Calculated properties

antipolar orthorhombic (Pbca) Hf0.5Zr0.5O2 with Ce on 6.25% of the cation sites, clamped to the polar phase's (001) plane at -1% biaxial strain, in its own lowest orientation, one quasi-random Hf15Zr15Ce2O64 cell by DFT-LDA (remark: not checked against measurements) → pseudocubic lattice parameter, shortest axis 4.974 angstrom, intermediate pseudocubic lattice parameter 5.071 angstrom, largest pseudocubic lattice parameter 5.163 angstrom
(La, Nb)-codoped t-HfO$_2$ (P42/nmc) with dopants on 12.5% and 12.5% of cation sites, respectively, no applied stress, one SQS realization with cell contents Hf$_{24}$La$_4$Nb$_4$O$_{64}$ by DFT-LDA (remark: not checked against measurements; the tetragonal cell is distorted, and is tetragonal only on average) → ⟨ε$_∞$⟩ 5.37
pre-reaction complex of the gas-phase protolysis NbF$_5$ + CH$_3$OH → Nb(CH$_3$O)F$_4$ + HF, 2S+1 = 1 by PW6B95-D3(BJ)//ωB97X-D3(BJ) (remark: not checked against measurements) → ΔH_298 with respect to the isolated reactants -88.9 kJ mol⁻¹
InGaZnO$_4$ with an amorphous structure, mean spectrum of 8 random O atoms, undefected host, quenched structure no. 7, broadening width 1 eV, energies corrected to reproduce the experimental peak in ZnO by r2SCAN with a full core hole (remark: not checked against measurements; a learned potential made the glass) → cross-section at the top of the only O K-edge NEXAFS peak 0.89 Mb
N$_2$H$_4$ on unpassivated, bare Ir(111), non-dissociative adsorption, θ = 0.98 nm⁻² by r2SCAN+rVV10 (remark: this method missed its lab check) → E$_{ads}$ (negative for stable adsorption) -1.86 eV
SiClN(CH3)2 adsorbed on Co/Si-terminated CoSi(100) by r2SCAN+rVV10//rev-vdW-DF2 (remark: the same calculation in rev-vdW-DF2 missed its lab check; the slab's lower magnetic state isn't used) → formation energy referenced to gas-phase CH$_4$, NH$_3$, SiH$_4$, HCl and H$_2$ -0.93 eV
W (110), bare, (cyclopentadienyl)trimethoxohafnium adsorbed on a full inhibitor layer of acetic acid (bound by AcOH → C2H3O2* + ½ H2; 7.4 per nm²), less one molecule per cell,, 1.48 nm² periodic slab model by r2SCAN+rVV10 (remark: not checked against measurements) → E$_{ads}$ of the molecule (negative = bound) -0.44 eV
amorphous Ga2O3, Ga atom (bonded to 5 O; 2.95 Å from the defect) at interstitial H (charge -1; as a hydroxyl; nearest metals Ga at 2.4 Å, Ga at 2.4 Å, Ga at 2.8 Å, Ga at 3.0 Å and Ga at 3.3 Å) by HSE06 on r2SCAN geometries (remark: such values missed their lab check; a learned potential made the glass; metals trap two of the electrons, and in HSE06 such forms are almost never as stable as charge +1; includes a lasting rearrangement of the glass) → quadrupole interaction constant C_Q of the ⁷¹Ga nucleus 21.5 MHz
MIM structure with a monoclinic HfO$_2$(010) dielectric, TiN(001) electrodes and 7.5 × 10¹⁴ cm⁻² of excess O, Ti atom (bonded to 4 N at 1.90 to 2.22 Å and 2 O at 2.02 to 2.31 Å; 2.6 Å from the defect's centre; in the electrode's outer plane) at an N vacancy (in the electrode's outer plane) in a stack by r2SCAN ΔSCF (remark: atoms' shifts narrowly missed their lab check; one small model of the interface; includes a wider rearrangement of the stack; atoms move off their sites) → Ti 2p chemical shift relative to the same atom in the absence of the defect -0.58 eV
m-HfO$_2$, Li interstitial defect, lowest-energy state along the hop path by HSE06 hybrid DFT (remark: not checked against measurements) → relaxation volume of the defect with charge +1, electron chemical potential at the VBM 2.6 Å^3, relaxation volume in charge state +1 with the Fermi level at the conduction band minimum 2.6 Å^3
Rh(CH$_2$CHCH$_2$)$_2$(CH$_2$CHCH) on Rh(111) by optB88-vdW//rev-vdW-DF2 (remark: the same calculation in rev-vdW-DF2 missed its lab check) → formation energy referenced to solid Rh and gas-phase CH$_4$ and H$_2$ 7.28 eV
gaseous GeBr2I2, name: dibromodiiodogermane by ωB97M-V//ωB97X-D3(BJ) (remark: not checked against measurements; probably a little low, as the bonds to iodine come out too short) → vertical electron affinity (VEA) 1.55 eV, E(neutral) − E(anion) at the anion's equilibrium geometry 3.30 eV
Ru(10$\bar{1}$5) surface with adsorbed Ru(CH$_3$C(CH$_2$)CHC(CH$_2$)CH$_2$) by RPBE//rev-vdW-DF2 (remark: the same calculation in rev-vdW-DF2 missed its lab check) → formation energy referenced to solid Ru and gas-phase CH$_4$ and H$_2$ 6.78 eV
atomic I adsorbate/NiSi(111) (mixed Ni/Si termination) by rev-vdW-DF2 (remark: this method missed its lab check) → adsorption energy (negative values indicate binding) -2.80 eV, reaction energy of formation from gaseous HI and gaseous H$_2$ -1.67 eV
amorphous multicomponent oxide with In, Ga and Zn cations in a mole ratio of 3:1:1, Ga atom (neighbours O at 1.85, 1.87, 1.89, 2.05 and 2.06 Å; nearest metal Zn at 2.90 Å), melt-quench model no. 3, without defects by LAK ΔSCF on r2SCAN geometries (remark: not checked against measurements; a learned potential made the glass) → ΔE$_B$(Ga 2p) with respect to the pristine-film Ga average 0.08 eV
amorphous multicomponent oxide with In, Ga and Zn cations in a mole ratio of 3:2:1, Ga atom (bonded to 5 O at 1.88 to 2.16 Å), melt-quench model no. 1, without defects by r2SCAN with semicore states (remark: such values missed their lab check; a learned potential made the glass) → quadrupole interaction constant C_Q of the ⁷¹Ga nucleus -15.3 MHz
O$_2$ surface species on tetragonal MoSi$_2$(110) with Mo and Si in the outermost layer by rev-vdW-DF2 (remark: this method missed its lab check; some starts fell apart, so it may be short-lived) → adsorption energy (negative values indicate binding) -2.80 eV, reaction energy of formation from gaseous H$_2$O and gaseous H$_2$ 2.05 eV
amorphous multicomponent oxide with In, Ga and Zn cations in a mole ratio of 1:1:2, O atom (bonded to 2 Ga and 1 Zn; 3.21 Å from the defect) at an O vacancy holding one H (charge +1; as H on metal; the missing O was bonded to 1 In and 2 Zn; nearest metals Zn at 1.8 Å, Zn at 1.9 Å, In at 2.8 Å, Zn at 2.8 Å and Zn at 3.3 Å) by r2SCAN meta-GGA (remark: such values missed their lab check; a learned potential made the glass) → C_Q (e²qQ/h) of ¹⁷O 3.88 MHz, electric field gradient asymmetry parameter 0.68
polar orthorhombic (Pca21) Hf$_{0.5}$Zr$_{0.5}$O$_2$, biaxially strained (+2%) (111) film, single Hf$_{16}$Zr$_{16}$O$_{64}$ SQS, coherent polarization reversal by exchange of the polar and nonpolar spacer layers by r2SCAN+rVV10 (remark: this method missed its lab check; another path to the same state is lower; real films switch at far lower fields) → forward intrinsic coercive field (maximum-slope estimate from the switching path) 14.4 MV/cm, backward-switching intrinsic E$_c$, from the steepest gradient of the energy–polarization path 14.4 MV/cm
gaseous Rh(O)H2⁺, triplet, rearranged, cation of: dihydridooxorhodium by ωB97M-V//ωB97X-D3(BJ) → relative electronic energy of the quintet state (triplet = 0) 0.60 eV
fully strained (unrelaxed in-plane) epitaxial Pd layer on Hf(0001), 1 ML by r2SCAN+rVV10 (remark: the slab's magnetism may be an artefact) → electron work function 4.08 eV, closest film–substrate contact to Hf, first film layer 2.69 angstrom, absolute Hirshfeld spin moment per atom of the top layer 0.00 μB, d-band center of the topmost atomic layer (E$_F$ = 0) -2.57 eV
Pca2_1 HfO$_2$:Y with 6.25% Y on the cation sublattice and 1.56% compensating plus 3.12% uncompensated V_O on the O sublattice, mechanically free, single Hf$_{30}$Y$_2$O$_{61}$ SQS, monodomain, long axis as 1, polarization as 3, sign of P taken from the fluorite reference by r2SCAN+rVV10 (remark: not checked against measurements; an electronic state is unsure) → elastic tensor component C$_{44}$ 93 GPa, elastic tensor component C$_{55}$ 87 GPa, elastic tensor component C$_{66}$ 125 GPa
Si(100)-(2×1):H with H–Si–Si–H dimers, C atom (in C3H6O2; bonded to 2 H and 2 C) of reacted EtCOOH (inserted into a surface Si-Si bond), surface coverage 0.85 nm⁻² by PBEsol ΔSCF on r2SCAN+rVV10 geometries (remark: other products may be lower) → C 1s BE (vs. E$_{vac}$ of the adsorbate-free surface, one-point calibration to experiment) 289.74 eV
cubic CdTe (F$\bar{4}$3m, no. 216), Co substituting for Cd at the (111) coherent twin boundary, rotation-type twin, total supercell charge 0 by r2SCAN meta-GGA → Bader charge of Co at the site nearest the fault plane 0.64 e, nearest-neighbour distance of Co at the site closest to the fault plane 2.636 angstrom, Bader charge of Co far from the fault 0.64 e, Co nearest-neighbour distance far from the fault plane 2.634 angstrom, V$_{rel}$ (far from the fault) -19.1 Å^3
dissociation of adsorbed CH$_2$CC into CHCC* and H* on Al-terminated θ-CuAl$_2$(001) by harmonic transition-state theory on rev-vdW-DF2 (remark: this method missed its lab check on barriers; the surface itself rearranges) → log₁₀ of the forward rate constant k$_f$ (s⁻¹) at 200 °C -1.1, log₁₀ of the forward rate constant k$_f$ (s⁻¹) at 300 °C 1.5, log₁₀ of the forward rate constant k$_f$ (s⁻¹) at 400 °C 3.4, log10 k$_b$ (s⁻¹ per site, unit coverages) at 300 °C 5.5
amorphous multicomponent oxide with In, Ga and Zn cations in a mole ratio of 2:3:1, In atom (neighbours O at 2.11, 2.12, 2.14, 2.21, 2.31 and 2.40 Å; nearest metal Ga at 2.94 Å; 2.97 Å from the defect) at interstitial H (charge 0; as H on metal; nearest metals Zn at 1.9 Å, Zn at 1.9 Å, In at 2.8 Å, In at 3.0 Å and Ga at 3.2 Å) by HSE06 on r2SCAN geometries (remark: a learned potential made the glass; this form is never the stable one in HSE06) → site-projected s spin magnetisation (PAW sphere) -0.001 electrons, p contribution to the atom's net spin in its projector augmented-wave (PAW) sphere -0.002 electrons, d component of the site-projected spin magnetisation (PAW sphere) 0.000 electrons
a-Si$_3$N$_4$ slab terminated by NH$_2$ (4.3 nm⁻²) and NH (4.3 nm⁻²), reaction N-[C6H12BO2]* + MoCl5 → N-MoCl4* + [C6H12BO2]Cl at a full inhibitor layer of pinacolborane (bound by HBpin + H* → BC6H12O2* + H2; 1.7 per nm²), less one molecule per cell,, 1.16 nm² periodic slab, gas held at 10 Pa by transition-state theory on optB88-vdW//r2SCAN+rVV10 (remark: not checked against measurements; its edge-sharing tetrahedra may be unusually reactive; one patch of a glass that a learned potential made; the slab has a lower form; with estimated vibrations) → log10 of the site-normalized net reaction rate in s⁻¹ at 250 °C, with competing channels neglected -18.4, log10 of the site-normalized net reaction rate in s⁻¹ at 400 °C, with competing channels neglected -14.3, log10 of the site-normalized net reaction rate in s⁻¹ at 550 °C, with competing channels neglected -12.1
the aqueous equilibrium [Fe(C2O4)2(H2O)2]⁻ + C2O4²⁻ ⇌ [Fe(C2O4)3]³⁻ + 2 H2O, ligand, in any protonation state: oxalate by LC-ωPBE-D3(BJ)/SMD//B3LYP-D4 with no outer waters (remark: the same calculation in ωB97M-V/SMD missed its lab check; the method's mean absolute error on like measurements is 8.8 log units) → base-10 logarithm of the binding constant K at 25 °C 15.0
gaseous bis(1-dimethylamino-2-methyl-2-propoxo)germanium (Ge(dmamp)2), C atom (bonded to 3 H and N; the higher in binding energy of 2 such; one of 2 alike), molecule in vacuo by RPBE ΔSCF on r2SCAN+rVV10 geometries → C 1s core-electron binding energy (CEBE) relative to vacuum after calibration to a single measured line 291.04 eV, shift in C 1s core ionisation energy relative to carbon attached to 4 H in CH$_4$ gas 0.20 eV
SiHBr$_3$* dissociation to SiBr$_3$* + H* at the (110) surface of molybdenum by harmonic transition-state theory on rev-vdW-DF2 (remark: this method missed its lab check on barriers; it probably has a faster way to split; the saddle is mainly another motion than the bond's breaking; further bonds break past the saddle) → log₁₀ of the forward rate constant k$_f$ (s⁻¹) at 200 °C 9.6, log₁₀ of the forward rate constant k$_f$ (s⁻¹) at 300 °C 10.0, log₁₀ of the forward rate constant k$_f$ (s⁻¹) at 400 °C 10.3, log10 k$_b$ (s⁻¹ per site, unit coverages) at 300 °C -2.3, log10 of the reaction probability per gas-surface collision at 300 °C 0.0
amorphous In-Zn oxide (In:Zn = 1:3), O atom (neighbours In at 2.16 Å (which has 6 O), In at 2.16 Å (6 O), In at 2.18 Å (5 O), In at 2.32 Å (6 O)), defect-free, quenched sample 1 by HSE06 ΔSCF on r2SCAN geometries (remark: not checked against measurements; a learned potential made the glass) → ΔE$_B$(O 1s) with respect to the pristine-film O average -0.20 eV
amorphous Al2O3 with 7.2 OH per nm², reaction SiMe2(C2H4CF3)(NMe2) → SiMe2(C2H4CF3)* + NMe2* (SiMe2(C2H4CF3)(NMe2) = (dimethylamino)dimethyl(3,3,3-trifluoropropyl)silane), 1.11 nm² cell by r2SCAN+rVV10 (remark: crowded by its periodic images; one patch of a glass that a learned potential made; other bonds change too; the slab has a lower form) → Si–O separation at the saddle point for the bond that forms 1.83 angstrom, N–Al separation at the saddle point for the bond that forms 1.88 angstrom, d$_{TS}$(Si–N) of the bond cleaved in the reaction 2.53 angstrom, lower bound on ν$_{imag}$ of the transition state 89 cm^-1